Calculated properties

* CrB-type ScSi (Cmcm), (001) surface, ending in ScSi over ScSi: r2SCAN directionally averaged tensile surface stress 2.4 N/m
* tetragonal BaZrN2 (P4/nmm), (101) slab, Ba-terminated, with N beneath: r2SCAN directionally averaged tensile surface stress 1.9 N/m
* β′-AgZn, (111) slab, terminated by half a layer of Zn, with Ag beneath: r2SCAN directionally averaged tensile surface stress 1.2 N/m
* rhombohedral LaGaN (R-3m), (10-11) slab, Ga-terminated, with N beneath: r2SCAN directionally averaged tensile surface stress 1.5 N/m
* tetragonal ScNb2Al4 (I4/mmm), (101) slab, terminated by 2 Al, with Nb beneath: r2SCAN directionally averaged tensile surface stress 1.2 N/m
* V3Ir2Pt (P4/mmm), (001) surface, ending in half a plane of Pt over V: r2SCAN directionally averaged tensile surface stress 0.9 N/m
* orthorhombic YAlSi (Cmcm), (001) slab, terminated by half a layer of Al, with YSi beneath: r2SCAN directionally averaged tensile surface stress 1.1 N/m
* triclinic zinc pyrovanadate (P-1), (01-1) slab, O-terminated, with 2 O beneath: r2SCAN directionally averaged tensile surface stress 2.2 N/m
* tetragonal TaRu, (101) slab, TaRu-terminated, with TaRu beneath: r2SCAN directionally averaged tensile surface stress 3.3 N/m
* orthorhombic NdIrIn2 (Cmcm), (001) slab, In-terminated, with NdIr beneath: r2SCAN directionally averaged tensile surface stress 1.5 N/m
* AgIn2AsS2 (I-4m2), (001) surface, ending in half a plane of Ag over S: r²SCAN+rVV10 directionally averaged tensile surface stress 0.1 N/m
* hexagonal Zr5Pt3 (P63/mcm), (10-11) slab, terminated by half a layer of ZrPt, with Zr beneath: r2SCAN directionally averaged tensile surface stress 1.6 N/m
* orthorhombic ordered ScSe0.25S0.75 (Cmmm), (110) slab, terminated by half a layer of SeS, with 2 Sc beneath: r2SCAN directionally averaged tensile surface stress 1.7 N/m
* rhombohedral ScHf4N5 (R-3m), (10-11) slab, terminated by half a layer of Sc, with N beneath: r2SCAN directionally averaged tensile surface stress 0.4 N/m
* rhombohedral Sc6AsO12 (R-3), (21-31) slab, O-terminated, with O and 2 O beneath: r2SCAN directionally averaged tensile surface stress 2.1 N/m
* monoclinic Ag2NiO2 (C2/m), (110) slab, O-terminated, with Ag beneath: r2SCAN directionally averaged tensile surface stress 0.1 N/m